| formula | symmetry | case | functional | atomic volume [Å³ per atom] |
|---|---|---|---|---|
| V2RuPt | Pmmm, #47 | superlattice with 1/1 periodicity | DFT (PBEsol) | 14 |